Calculated properties

minrecordite (CaZn(CO3)2), (10-14) surface
functional: DFT (r2SCAN)
surface energy: 0.49 J/m²

Co5Ir2 in #12, (31-1) surface
functional: DFT (r2SCAN)
surface energy: 2.16 J/m²

K2ZnGeTe4 in #121, (110) surface
functional: r2SCAN+rVV10
remark: may be polar
surface energy: 0.73 J/m²

M'-LuTaO4 in #13, (010) surface
functional: r2SCAN+U
surface energy: 0.80 J/m²

Ag18FeN6Se5O18 in P3, (0001) surface
functional: DFT (r2SCAN)
remark: may be polar
surface energy: 0.70 J/m²

Sc4HgS2 in Cmcm, (131) surface
functional: r2SCAN+rVV10
surface energy: 1.30 J/m²

Dy2MnIr3 in #194, (10-11) surface
functional: DFT (r2SCAN)
surface energy: 1.91 J/m²

InGaSnO5 in Pnma, (011) surface
functional: DFT (r2SCAN)
surface energy: 0.81 J/m²

AgCuZnGeTe4 in #82, (211) surface
functional: DFT (r2SCAN)
surface energy: 0.35 J/m²

Ag2Al2TeSe3 in #5, (101) surface
functional: DFT (r2SCAN)
surface energy: 0.42 J/m²

MgSb2(PO4)2(OH)2 in #1, (1-11) surface
functional: DFT (r2SCAN)
remark: may be polar
surface energy: 0.60 J/m²

Ru5Si3 in #55, (031) surface
functional: DFT (r2SCAN)
surface energy: 2.34 J/m²

SrBi3 in #221, (110) surface
functional: DFT (r2SCAN)
remark: perhaps lowered by a distortion
surface energy: 0.43 J/m²

SnSi26C27 in #216, (110) surface
functional: DFT (r2SCAN)
remark: may be polar
surface energy: 3.07 J/m²

K2TeS3 in P-3, (0001) surface
functional: r2SCAN+rVV10
surface energy: 0.29 J/m²

CdI2-type TiTe2, (0001) surface
functional: vdW-DF3-opt2
surface energy: 0.23 J/m²

MgZr4N5 in #87, (310) surface
functional: DFT (LDA)
surface energy: 1.71 J/m²

Pt3Sn2Sb4 in #6, (11-2) surface
functional: DFT (PBEsol)
surface energy: 0.89 J/m²

TaNb2B4 in #71, (015) surface
functional: DFT (PBEsol)
surface energy: 3.18 J/m²

BaMg2Ga2N4 in Cm, (20-1) surface
functional: DFT (r2SCAN)
remark: may be polar
surface energy: 1.23 J/m²

CaF2-type PtAl2, (211) surface
functional: DFT (r2SCAN)
surface energy: 1.63 J/m²

NiV9O15 in #2, (211) surface
functional: r2SCAN+rVV10
surface energy: 1.61 J/m²

ScCo2GeC in #63, (010) surface, no spin
functional: DFT (r2SCAN)
surface energy: 2.16 J/m²

Mg6Cu2In in Immm, (011) surface
functional: DFT (LDA)
surface energy: 0.93 J/m²